DFT results

Within LAK with a full core hole on r²SCAN geometries, an O atom (neighbours Ga at 1.81 Å (which has 4 O), Ga at 1.88 Å (5 O), In at 2.10 Å (6 O); 3.44 Å from the defect) at an O vacancy (charge 0; the missing O was bonded to 3 In and 1 Ga; nearest metals In at 1.9 Å, In at 2.1 Å, In at 2.4 Å, Ga at 2.4 Å and Ga at 3.7 Å) in In-Ga-Zn oxide (amorphous, 3:2:1 metal atomic ratio) (1 eV broadening, energy scale calibrated to ZnO's measured peak) (remark: such values missed their lab check; a learned potential made the glass; it may ionize in a larger cell) is found to have a leading-edge position of the O K-edge XAS at σ_abs = 0.25 Mb of 532.38 eV, an O K-edge absorption centroid position in the 528–548 eV window of 539.15 eV, an energy of the 1st of 4 peaks in the oxygen K-edge X-ray absorption spectrum of 534.0 eV, a hν at the 2nd of 4 O K-edge absorption maxima of 537.3 eV, an O K-edge XANES peak position (peak 3 of 4) of 540.6 eV and an E_peak (O K-edge XAS, peak 4 of 4) of 546.2 eV.
Within LAK with a full core hole on r²SCAN geometries, an O atom (neighbours Ga at 1.83 Å (which has 4 O), Zn at 1.90 Å (4 O), Zn at 1.96 Å (5 O)) in a-Ga-Zn-O (cation ratio Ga:Zn = 1:2) (defect-free, quenched sample 3, 1 eV broadening, energy scale calibrated to ZnO's measured peak) (remark: such values missed their lab check; a learned potential made the glass) is found to have a leading-edge position of the O K-edge XAS at σ_abs = 0.25 Mb of 532.02 eV, an O K-edge absorption centroid position in the 528–548 eV window of 538.33 eV, an energy of the 1st of 3 peaks in the oxygen K-edge X-ray absorption spectrum of 534.7 eV, a hν at the 2nd of 3 O K-edge absorption maxima of 542.4 eV and an O K-edge XANES peak position (peak 3 of 3) of 544.4 eV.
An O atom (neighbours Ga at 1.83 Å (which has 4 O), Ga at 1.93 Å (4 O), Ga at 2.11 Å (5 O); 1.51 Å from the defect) at an O vacancy (charge +2; the missing O was bonded to 3 Ga; nearest metals Ga at 1.9 Å, Ga at 1.9 Å, Ga at 2.1 Å, Ga at 3.2 Å and Zn at 3.5 Å) in a-Ga-Zn-O (cation ratio Ga:Zn = 2:1) (1 eV broadening, energy scale calibrated to ZnO's measured peak) was studied in r²SCAN with a full core hole (remark: such values missed their lab check; a learned potential made the glass; includes a lasting rearrangement of the glass), where its leading-edge position of the O K-edge XAS at σ_abs = 0.25 Mb equals 532.51 eV, its O K-edge absorption centroid position in the 528–548 eV window equals 538.37 eV, its energy of the 1st of 2 peaks in the oxygen K-edge X-ray absorption spectrum equals 534.1 eV and its hν at the 2nd of 2 O K-edge absorption maxima equals 538.7 eV.
Within r²SCAN with a full core hole, an O atom (neighbours Ga at 1.80 Å (which has 4 O), Ga at 1.85 Å (4 O), In at 2.31 Å (6 O)) in amorphous In-Ga-Zn oxide (In:Ga:Zn = 1:4:1) (defect-free, quenched sample 6, 1 eV broadening, energy scale calibrated to ZnO's measured peak) (remark: such values missed their lab check; a learned potential made the glass) is found to have a leading-edge position of the O K-edge XAS at σ_abs = 0.25 Mb of 532.39 eV, an O K-edge absorption centroid position in the 528–548 eV window of 538.48 eV, an energy of the 1st of 4 peaks in the oxygen K-edge X-ray absorption spectrum of 533.7 eV, a hν at the 2nd of 4 O K-edge absorption maxima of 536.1 eV, an O K-edge XANES peak position (peak 3 of 4) of 537.9 eV and an E_peak (O K-edge XAS, peak 4 of 4) of 542.7 eV.
An O atom (neighbours Ga at 1.87 Å (which has 4 O), Ga at 1.96 Å (5 O), Ga at 2.00 Å (4 O), Ga at 2.25 Å (5 O); 2.92 Å from the defect) at an O vacancy (charge +2; the missing O was bonded to 3 Ga; nearest metals Ga at 2.3 Å, Ga at 2.3 Å, Ga at 2.9 Å, Ga at 3.0 Å and Zn at 3.3 Å) in a-Ga-Zn-O (cation ratio Ga:Zn = 5:1) (1 eV broadening, energy scale calibrated to ZnO's measured peak) was studied in r²SCAN with half a core hole (remark: such values missed their lab check; a learned potential made the glass; includes a lasting rearrangement of the glass), where its leading-edge position of the O K-edge XAS at σ_abs = 0.25 Mb equals 532.29 eV, its O K-edge absorption centroid position in the 528–548 eV window equals 539.37 eV, its energy of the 1st of 2 peaks in the oxygen K-edge X-ray absorption spectrum equals 537.1 eV and its hν at the 2nd of 2 O K-edge absorption maxima equals 541.2 eV.